Simulation summary

We ran ωB97M-V/SMD//B3LYP-D4 on the scission by HF(aq) with H<sub>3</sub>PO<sub>4</sub>(aq) of the Si–N bond in the Si(NH<sub>2</sub>)F<sub>2</sub>-N(SiH<sub>3</sub>)<sub>2</sub> cluster model of SiN_x (microsolvated by 3 additional H2O, c(preassociated etchant) = 1 mol/L, associative path) (remark: this method missed its lab check; a structure keeps a stray imaginary mode) and found that its Gibbs energy of the second intermediate relative to the separated reactants (adduct, 25 °C) is -44.3 kJ/mol.